Simulation summary

| Formula | Symmetry | System | Theory | Remark | Result |
|---|---|---|---|---|---|
| tetragonal Ag2HgSiO4 | I-4 | - | HSE06 | doubtful: it includes the strain energy of another functional's geometry | heat of formation -1.1 eV per atom |
| rhombohedral HfZrSnS6 | R-3 | - | r2SCAN+rVV10 | - | harmonic average of the effective mass of holes over crystal directions 0.852 m₀ |
| fcc Ag | - | biaxially strained by +0.75% in the (110) plane | LDA | - | average DOS within approximately ±0.2 eV of the Fermi level 0.272 states/eV per atom; average Fermi velocity 13.98 10⁵ m/s |
| tetragonal La2FeIr4Ge3 | P-4m2 | - | optB88-vdW | not the ground state | theoretical electronic band gap 0.0 eV |